Simulation summary

TeO2 (P212121) by DFT-HSE06 => calculated widest gap near the Fermi level 4.236 eV, calculated gap between filled and empty levels 4.236 eV [observed: TeO2 (amorphous): optical gap = 3.37 eV]
ScAuOSe (P21), neutral O vacancy (site 1 of 2), 32-atom cell by DFT-r2SCAN => calculated widest gap near the Fermi level 0.819 eV, calculated gap between filled and empty levels 0.774 eV